{"formula": "bilayer of HfSSe (S-Hf-Se from the bottom) in AbC AcB stacking", "case": "bottom-up stacking notation, uppercase anions", "xc": "optB86b-vdW", "remark": "not checked against measurements", "valence band maximum with respect to the top-surface vacuum level [eV]": -5.816, "CBM vs. vacuum (top surface) [eV]": -5.189}
{"formula": "Mo (molybdenum)", "sg": "Im-3m", "case": "decohesion at a (100) layer of phosphorus atoms substituting for molybdenum, Γ_P = 2.52 nm⁻² (1 per 4 primitive 2D cells), cell charge q = 0, cleaved between atomic planes spaced by 1.58 Å", "xc": "r2SCAN", "remark": "r2SCAN probably overstates the clean faces' magnetism", "unrelaxed E_sep (opening δ = 2.2 Å) [J m⁻²]": 5.662, "rigid separation energy in the large-separation limit [J m⁻²]": 6.638}
{"formula": "OH-on-Te defect in unsupported monolayer GaTe", "xc": "r²SCAN+rVV10", "lowest-energy charge state for a mid-gap Fermi level [e]": 0.00}
{"formula": "amorphous InGaZnO4 of low density (5.53 g/cm³)", "case": "O atom (bonded to 2 In and 1 Zn; 3.10 Å from the defect) at an O vacancy holding two H (charge 0; as two H on metals; the missing O was bonded to 3 In and 1 Ga; nearest metals Ga at 1.9 Å, In at 2.3 Å, In at 2.4 Å, In at 2.8 Å and Zn at 3.3 Å)", "xc": "r2SCAN", "remark": "not checked against measurements; a learned potential made the glass; includes a lasting rearrangement of the glass; with the core hole its sign may differ", "initial-state ΔBE(O 1s) vs. the O mean in the defect-free film [eV]": -0.27, "change in the atom's initial-state O 1s binding energy on introducing the defect [eV]": -0.01}
{"formula": "amorphous oxide of In and Zn in the atomic ratio 1:1", "case": "metal with a share of the trapped electrons at an O vacancy (charge 0)", "xc": "r2SCAN", "remark": "such values missed their lab check, which had only other elements; a learned potential made the glass; some sites may ionize in a larger cell; some sites aren't minima in HSE06; some sites include a lasting rearrangement of the glass", "mean magnitude of the ¹¹⁵In quadrupolar coupling constant C_Q over 26 sites where that atom is In [MHz]": 227, "smallest absolute ¹¹⁵In quadrupole coupling constant C_Q among 26 sites where the atom is In [MHz]": 83, "max abs(C_Q) for ¹¹⁵In over 26 sites where that atom is In [MHz]": 412, "¹¹⁵In C_Q magnitude std. dev. (1σ, 26 In sites) [MHz]": 83, "absolute value of C_Q(¹¹⁵In), averaged over the 10 sites with 3-fold oxygen coordination [MHz]": 256, "absolute value of C_Q(¹¹⁵In), averaged over the 10 sites with 4-fold oxygen coordination [MHz]": 229}
{"formula": "F-terminated Ge(100)-(2×1) (one F per dimer atom)", "case": "etch step (*Ge)2(*GeF)GeF + H2O(g) → (*Ge)2GeF(OH) + *GeHF (H2O breaking the Ge-Ge dimer bond), lateral cell size: 1.28 nm²", "xc": "r²SCAN+rVV10", "remark": "its k-points omit Γ, so the gap may be too wide", "slab HOMO energy vs. vacuum before the reaction step [eV]": -7.30, "energy of the lowest unoccupied state of the initial slab, referenced to vacuum [eV]": -5.94}
{"formula": "amorphous In-Ga-Zn oxide (In:Ga:Zn = 2:1:1)", "case": "In atom (with a share of the trapped electrons; neighbours O at 2.15 and 2.55 Å; H at 2.34 Å; nearest metal Zn at 2.95 Å; 2.34 Å from the defect) at an O vacancy with one H 3.7 Å away (charge -1; as H on metal; the missing O was bonded to 1 In, 1 Ga and 1 Zn; the metals nearest to the vacant site are In at 2.2 Å, In at 2.6 Å, Ga at 3.3 Å, Zn at 3.6 Å and Ga at 3.8 Å)", "xc": "r2SCAN", "remark": "not checked against measurements; a learned potential made the glass; it may ionize in a larger cell; metals trap two of the electrons, and in HSE06 such forms are almost never as stable as charge +1; includes a lasting rearrangement of the glass; without the cell's charged background, about 0.2 eV higher per unit of positive charge; with the core hole its sign may differ", "initial-state ΔBE(In 1s) vs. the In mean in the defect-free film [eV]": 0.03, "change in the atom's initial-state In 1s binding energy on introducing the defect [eV]": 0.54}
{"formula": "3C-carborundum", "sg": "F-43m", "case": "silicon-site silver, 3C polytype, charge 0, spin 3/2, about Td symmetry, nucleus: C with 3 Si at 1.85 Å and 1 Ag at 2.14 Å, 2.14 Å from the atom with the most spin, mean of 4 alike", "xc": "r²SCAN on HSE06 geometries", "remark": "in a test radical the isotropic part was over 25% off the all-electron value", "isotropic ¹³C hyperfine coupling constant [MHz]": 22.9, "b(¹³C) (where A∥ = a + 2b) [MHz]": 12.9}
{"formula": "Fe on W's site beside O on Se's site in free-standing monolayer 2H-WSe2", "xc": "HSE06", "remark": "may be a broken-symmetry spin state; such sites, shapes and spins missed their lab check", "total magnetic moment (spin only) in charge state +1 [μB]": 1, "total magnetic moment (spin only) in charge state 0 [μB]": 2, "total magnetic moment (spin only) in charge state -1 [μB]": 3}
{"formula": "near-surface outward diffusion of atomic P in the Al-terminated Al3Ta(110) slab", "case": "P coverage 1.4 nm⁻², outward, lowest-energy site at 2.15–5 Å depth → lowest-energy surface site", "xc": "rev-vdW-DF2", "remark": "not checked against measurements; metastable, as a structure with a displaced host atom lies over 1 eV lower; the saddle leads to a state with a displaced host atom; not the effective barrier, as the route passes a lower minimum that would trap the atom", "energy of the saddle point relative to the starting site, without zero-point energy [eV]": 0.27}
{"formula": "reaction Hf(N(CH3)2)4(NH3)* → Hf(N(CH3)2)4(NH2)* + H* on Hf/N-terminated HfN(100)", "xc": "optB88-vdW//rev-vdW-DF2", "remark": "this method puts whole depositions too far uphill", "reaction energy for separately adsorbed reactants and products [eV]": -2.00}
{"formula": "ordered Hf0.5Zr0.5O2", "sg": "Pc", "case": "defect pair of hafnium-site scandium and oxygen-site nitrogen, polar orthorhombic phase, Hf and Zr in alternate (001) planes, charge +3, spin 1/2, on the O site with 2 Hf and 1 Zr at a mean 2.11 Å, about C1 symmetry, nucleus: O with 1 N at 1.35 Å, 1 Sc at 2.25 Å and 2 Zr at 2.31 to 2.45 Å, 1.35 Å from the atom with the most spin", "xc": "HSE06", "N_p↑ − N_p↓ in the atom's PAW sphere [electrons]": 0.109}
{"formula": "(0001) face of wurtzite-structure ZnO after hydroxylation, carrying 5.6 OH bridges per nm²", "case": "surface Zn atom (bonded to 3 O, and to O of the adsorbate; 1.4 Å below the adsorbate-free surface's top heavy atom; one of 2 alike) beside intact adsorbed Mo(CO)6, θ = 0.92 nm⁻²", "xc": "PBEsol ΔSCF on r²SCAN+rVV10 geometries", "remark": "its lab check passed, but had no case like this; the slab has an unscreened polarization field; the slab's own field lowers the top's lines by roughly 0.2 eV against the substrate's; a bond of the surface opens", "Zn 2p3/2 chemical shift referenced to the substrate's own Zn 2p3/2 line [eV]": 0.19}
{"formula": "gas-phase dissociation NbPhCl4⁻ → NbCl4⁻ + Ph", "xc": "ωB97M-V//ωB97X-D3(BJ)", "remark": "not checked against measurements", "E_diss at 0 K [eV]": 2.36}
{"formula": "the gas-phase dissociation Mn(allyl)2 → Mn(allyl) + allyl", "xc": "CCSD(T)//ωB97X-D3(BJ)", "remark": "not checked against measurements; some of this molecule's thresholds have a large triples correction; a ground state's spin is unsure", "ΔE_diss(0 K) [eV]": 2.20}
{"formula": "the reaction HCOOH* → COOH* + H* on Ru(10-15) precovered with 0.6 cymene per nm²", "case": "1.69 nm² cell, cymene: p-cymene", "xc": "r²SCAN+rVV10//rev-vdW-DF2", "remark": "the same calculation in rev-vdW-DF2 missed its lab check on clean surfaces' barriers; the search may have missed a lower arrangement of the layer; any barrier to entering the layer is left out", "E_a,app (from the gas-phase reactant) [eV]": -1.21}
{"formula": "the reaction AlH(CH3)2Cl* → AlH(CH3)2* + Cl* on Al/Ru-terminated RuAl(110)", "xc": "harmonic transition-state theory on RPBE//rev-vdW-DF2", "remark": "the saddle is mainly another motion than the bond's breaking; further bonds break past the saddle", "200 °C forward rate constant, log10(k/s⁻¹)": 13.0, "300 °C forward rate constant, log10(k/s⁻¹)": 13.1, "400 °C forward rate constant, log10(k/s⁻¹)": 13.1, "lg(k_rev/s⁻¹) at 300 °C, site-normalised, unit coverages": 7.8}
{"formula": "aqueous oxidation of the Ge-H bond of GeH3-H by H2O2 with F⁻", "case": "one-step oxidation mechanism, with 3 additional explicit waters, etchant as a preformed complex at 1 M", "xc": "B3LYP-D4/C-PCM", "remark": "this method missed its lab check; ωB97M-V's barriers for Ge and SiGe are far above those from measured etch rates", "increase in Gibbs energy at 25 °C across the pair of points setting the barrier in ωB97M-V [kJ mol⁻¹]": 149.5}
{"formula": "the reaction AlH(CH3)2* → AlH(CH3)* + CH3* on Al/Ir-terminated IrAl(110) precovered with 15.6 Ir per nm²", "case": "1.02 nm² cell", "xc": "rev-vdW-DF2", "remark": "this method missed its lab check on clean surfaces' barriers; the clean surface was searched harder than the layer; the clean surface's value is doubtful; further bonds break past the saddle", "E_TS(covered) − E_TS(clean), both relative to the gas phase [eV]": -0.46}
{"formula": "Si_2Ge≡Ge• dangling bond with added H, near the SiO2/relaxed Si0.5Ge0.5(001) interface", "case": "in the Si0.5Ge0.5, 0.6 Å away from interface 2", "xc": "r2SCAN", "remark": "one site in one model; a lower structure may be missing; the same calculation in HSE06 missed its lab check", "binding energy of H relative to a free H atom (positive if bound), charge state 0 before and after binding [eV]": 3.19, "binding energy of H in the p-type limit (E_F at the Si0.5Ge0.5 VBM, free-atom reference, positive if bound) [eV]": 3.19, "binding energy relative to an isolated H atom with the Fermi level at midgap of Si0.5Ge0.5 (positive = bound) [eV]": 3.16, "H binding energy E_b (free-atom reference, positive if bound, E_F at the Si0.5Ge0.5 CBM) [eV]": 2.86}
{"formula": "amorphous oxide of In and Zn in the atomic ratio 1:3", "case": "O atom (bonded to 3 In and 1 Zn; 3.12 Å from the defect) at an O vacancy (charge +2; the missing O was bonded to 1 In and 3 Zn; nearest metals Zn at 2.1 Å, Zn at 2.1 Å, In at 2.5 Å, Zn at 2.8 Å and In at 3.3 Å)", "xc": "LAK on r²SCAN geometries", "remark": "such values missed their lab check; a learned potential made the glass", "¹⁷O QCC (C_Q) [MHz]": 2.25}
{"formula": "antiparallel-oriented AlSe-on-HfSe2 heterobilayer (GaSe-type AlSe), AbC-BaaB", "case": "sites labeled bottom to top, uppercase for anions and lowercase for cations, strained to the same lattice parameter", "xc": "LDA", "remark": "not checked against measurements", "energy relative to AbC AccA stacking [meV per unit cell]": 20.69, "interlayer distance between facing atomic planes [Å]": 3.115, "electrostatic potential difference (vacuum above minus vacuum below) [mV]": 8.6, "wavenumber of the rigid-layer shear mode [cm⁻¹]": 10.9, "layer-breathing mode (LBM) frequency for rigid layers [cm⁻¹]": 28.3}
{"formula": "O vacancy with 2 La in place of 2 Hf beside it near the interface of amorphous HfO2 on monolayer MoS2", "case": "1.1 angstroms inside the HfO2 (amorphous) from interface 1", "xc": "r²SCAN+rVV10", "remark": "one site in one model; the defect moves or rebonds away from this site; a lower structure may be missing; a nearby site is lower; a lower state of another sort isn't counted; not checked against measurements", "passivation reaction energy (negative if exothermic) exchanging atoms with double hcp La and hcp Hf (Fermi level at mid-gap of monolayer MoS2) [eV]": 2.19}
{"formula": "a-GaF3", "case": "ligand transfer F* + Hacac → acac* + HF, which hands acac to a top Ga atom (originally bonded to 5 F), in-plane supercell area: 1.39 nm2", "xc": "rev-vdW-DF2//r²SCAN+rVV10", "remark": "not checked against measurements; one site of one small amorphous model; other bonds change too", "reaction energy to the adsorbed products, referenced to the separated reactants, excluding desorption [eV]": -0.92}
{"formula": "m-ZrO2(-111) surface without adsorbates", "case": "band of the symmetric C-H stretch of CH3 bonded to Si (3 modes per cell) at the reacting site after the step SiMe3(NMe2) → SiMe3* + NMe2*, slab model with a cell area of 1.3 nm²", "xc": "rev-vdW-DF2", "remark": "such values missed their lab check in r2SCAN+rVV10; the product may have lower forms", "mean harmonic wavenumber weighted by IR intensity [cm⁻¹]": 2926}
{"formula": "zinc-blende gallium monophosphide", "sg": "F-43m", "case": "defect pair of a phosphorus vacancy and phosphorus-site tellurium, charge +1, spin 1/2, about C1 symmetry, nucleus: P with 4 Ga at 2.33 to 2.37 Å, 2.37 Å from the atom with the most spin", "xc": "r²SCAN on HSE06 geometries", "remark": "this charge is never the stable one", "spin density integrated over the atom's Voronoi cell [electrons]": 0.063}
{"formula": "Pd dopant at the coincidence-site-lattice interface between Cu(111) and two stacked graphene sheets", "case": "substitutional solute, most compressed Cu site, 0.66 nm² of interface per solute atom, 12:13 commensurate surface cells, in-plane rotation 16.1°, graphene strained -1.5% and -1.5%", "xc": "r²SCAN+rVV10", "remark": "not checked against measurements; an idealized interface, with no sites tried inside the graphene", "dopant or impurity segregation energy, bulk Cu substitutional site as zero (negative if trapped) [eV]": 0.04}
{"formula": "zinc-blende aluminum monophosphide", "sg": "F-43m", "case": "aluminum-site platinum", "xc": "HSE06", "nearest-neighbor Pt-P distance (charge state -2) [Å]": 2.34, "displacement of Pt from the lattice site in charge state -2 [Å]": 0.09}
{"formula": "the transition state in the aqueous cleavage of the In-N bond of InF2(H2O)-NHIn(OH)2(H2O) (a cluster model of InN) by water", "case": "3 further explicit waters, in pure water, hydrolysis; at this point: In-N breaks and H transfer", "xc": "B3LYP-D4/C-PCM", "In-N bond distance (bond to the leaving group) [Å]": 2.995, "imag. freq. (abs. value) [cm⁻¹]": 138}
{"formula": "first transition state in the aqueous cleavage of the Si-O bond of Si(OH)3-OH by OH⁻ with N(CH3)4⁺", "case": "3 further explicit waters, etchant at 1 mol/L, its parts already together, associative path; at this point: Si-O forms", "xc": "B3LYP-D4/C-PCM", "Si-O bond distance (bond to the leaving group) [Å]": 1.681, "imag. freq. (abs. value) [cm⁻¹]": 183, "forming Si–O bond distance [Å]": 2.372, "angle of the bond being formed to the leaving-group bond [°]": 179}
{"formula": "AsH3 adsorbed on the bare (100) facet of Cu", "case": "undissociated, 0.99 molecules/nm²", "xc": "rev-vdW-DF2", "remark": "the same calculation in r2SCAN+rVV10 missed its lab check", "E_ad (negative values indicate attraction to the surface) [eV]": -0.63}
{"formula": "bare In0.5Ga0.5As(110)", "case": "N atom (in F2N; bonded to 2 F, and to As of the surface) of reacted NF3 (split into F2N (on As) and F (on Ga and In)), coverage 0.69 per nm²", "xc": "r²SCAN ΔSCF on r²SCAN+rVV10 geometries", "remark": "not checked against measurements; the alloy is an ordered stand-in; other products may be lower; less sure, as electrons probably drifted into a level that the hole pulls down", "shift in N 1s core ionisation energy relative to nitrogen attached to 3 F in NF3 gas [eV]": -7.54, "N 1s core-level shift minus its initial-state part, relative to N bonded to 3 F in gas-phase NF3 [eV]": -3.79}